{"compound": "Al3 In1 N4", "space_group": "P-43m", "method": "r2SCAN+D4", "energy of mixing from InN and AlN in the F-43m structure [meV/atom]": 60.74}